Calculated properties

B3LYP-D4/C-PCM predicts that the first saddle point along the Nb–O bond-breaking path for NbO(OH)2-ONbO(OH)2 (Nb2O5 cluster model) + HF + H3O⁺ in water (3 further explicit waters, etchant at 1 mol/L, its parts already together, a path on which the metal first binds the new group; at this point: Nb-F forms and H transfer) has a Nb-O distance (bond to the leaving group) of 2.102 Å, a magnitude of the imaginary frequency of 698 cm-1, a Nb-F distance (forming bond) of 2.453 Å and an angle between the forming bond and the bond to the leaving group of 59 degrees. ωB97X-D3(BJ) predicts that gaseous NbO⁻ (triplet, anion of: niobium monoxide) has a Nb-O distance of 1.702 Å. ωB97X-D3(BJ) gives gaseous Nb(OH)⁺ (quartet, cation of: hydroxoniobium) a Nb-O distance of 1.787 Å. ωB97X-D3(BJ) gives gaseous NbOCl2⁻ (triplet, anion of: dichlorooxoniobium) (remark: a ground state's spin is unsure) a Nb-O distance of 1.713 Å, a Nb-Cl distance (center to ligand) of 2.429 Å, a Cl-Nb-Cl angle of 120 degrees and a Cl-Nb-O angle of 120 degrees. ωB97X-D3(BJ) gives the post-reaction complex for the gas-phase ligand metathesis Nb(CH$_{3}$O)$_{5}$ + Al(CH$_{3}$)$_{3}$ → Nb(CH$_{3}$O)$_{4}$(CH$_{3}$) + Al(CH$_{3}$O)(CH$_{3}$)$_{2}$ (in the singlet electronic state) a Nb-O distance (bond that the reaction breaks) of 2.19 Å, a Nb-O Mayer bond order (bond that the reaction breaks) of 0.33, a Al-C distance (bond that the reaction breaks) of 4.61 Å, a Al-C Mayer bond order (bond that the reaction breaks) of 0.00, a Nb-C distance (bond that the reaction forms) of 2.18 Å and a Nb-C Mayer bond order (bond that the reaction forms) of 1.12. ωB97X-D3(BJ) gives the gas-phase ligand-exchange TS for Nb(CH$_{3}$O)$_{5}$ + SiH$_{2}$Cl$_{2}$ → Nb(CH$_{3}$O)$_{4}$Cl + SiH$_{2}$ClOCH$_{3}$ (singlet pathway, elementary step 2 of 2) a Nb-O distance (bond that the reaction breaks) of 2.19 Å, a Nb-O Mayer bond order (bond that the reaction breaks) of 0.30, a Si-Cl distance (bond that the reaction breaks) of 2.27 Å, a Si-Cl Mayer bond order (bond that the reaction breaks) of 0.72, a Nb-Cl distance (bond that the reaction forms) of 2.61 Å and a Nb-Cl Mayer bond order (bond that the reaction forms) of 0.51. ωB97X-D3(BJ) gives gaseous Nb(O)H (name: hydridooxoniobium) a Nb-O distance of 1.673 Å, a Nb-H distance of 1.788 Å and a H-Nb-O angle of 107 degrees. ωB97X-D3(BJ) gives gaseous NbO⁺ (triplet, cation of: niobium monoxide) a Nb-O distance of 1.636 Å. B3LYP-D4/C-PCM gives the intermediate in the aqueous cleavage of the Nb-O bond of NbO(OH)2-ONbO(OH)2 (a cluster model of Nb2O5) by HF with H3O⁺ (3 further explicit waters, etchant at 1 mol/L, its parts already together, a path on which the metal first binds the new group; at this point: with the bond whole and a new group other than water on the metal) a Nb-O distance (bond to the leaving group) of 2.073 Å, a Nb-F distance (new bond) of 1.933 Å and an angle between the new bond and the bond to the leaving group of 155 degrees. B3LYP-D4/C-PCM gives transition state 2 for aqueous-phase rupture of the Nb–O bond by HF plus H3O⁺ in a NbO(OH)2-ONbO(OH)2 cluster representing Nb2O5 (3 further explicit waters, etchant at 1 mol/L, its parts already together, a path on which the metal first binds the new group; at this point: Nb-O breaks) a Nb-O distance (bond to the leaving group) of 3.300 Å and a magnitude of the imaginary frequency of 68 cm-1. ωB97X-D3(BJ) predicts that gaseous Nb(OH)3⁺ (doublet, cation of: trihydroxoniobium) has a Nb-O distance (center to ligand) of 1.818 Å and a O-Nb-O angle of 120 degrees. ωB97X-D3(BJ) gives a reaction intermediate of Nb(CH$_{3}$O)$_{5}$ + Al(CH$_{3}$)$_{3}$ → Nb(CH$_{3}$O)$_{4}$(CH$_{3}$) + Al(CH$_{3}$O)(CH$_{3}$)$_{2}$ (ligand exchange, gas phase) (2S+1 = 1, both reactant-side and product-side bonds present) a Nb-O distance (bond that the reaction breaks) of 2.13 Å, a Nb-O Mayer bond order (bond that the reaction breaks) of 0.43, a Al-C distance (bond that the reaction breaks) of 2.08 Å, a Al-C Mayer bond order (bond that the reaction breaks) of 0.64, a Nb-C distance (bond that the reaction forms) of 2.52 Å and a Nb-C Mayer bond order (bond that the reaction forms) of 0.53. ωB97X-D3(BJ) gives the gas-phase reaction NbF$_{5}$ + CH$_{3}$OH → Nb(CH$_{3}$O)F$_{4}$ + HF a Nb-O distance (new bond in the first product) of 1.83 Å, a Nb-O Mayer bond order (new bond in the first product) of 1.09, a Hirshfeld charge on the Nb in the first product of 1.10 e, a H-F distance (new bond in the second product) of 0.93 Å and a H-F Mayer bond order (new bond in the second product) of 0.97. ωB97X-D3(BJ) gives gaseous Nb(OEt)2⁻ (triplet, anion of: diethoxoniobium) a Nb-O distance (center to ligand) of 1.916 Å and a O-Nb-O angle of 179 degrees. ωB97X-D3(BJ) gives gaseous NbO(NH2)⁻ (quartet, anion of: amidooxoniobium) (remark: a ground state's spin is unsure) a Nb-O distance of 1.734 Å, a Nb-N distance of 2.080 Å and a N-Nb-O angle of 127 degrees. B3LYP-D4/C-PCM predicts that the first intermediate in the aqueous cleavage of the Nb-O bond of NbO(OH)2-ONbO(OH)2 (a cluster model of Nb2O5) by H2O2 (keeping its O-O bond) (3 further explicit waters, etchant at 1 mol/L, a path on which the metal first binds the new group; at this point: with the bond whole and a new group other than water on the metal) has a Nb-O distance (bond to the leaving group) of 2.142 Å. B3LYP-D4/C-PCM gives the INT2 structure on the aqueous-phase pathway for Nb–O scission of NbO(OH)2-ONbO(OH)2 (a molecular model of Nb2O5) by the HF2⁻ anion (3 further explicit waters, etchant at 1 mol/L, a path on which the metal first binds the new group; at this point: with the bond whole and a new group other than water on the metal) a Nb-O distance (bond to the leaving group) of 1.947 Å.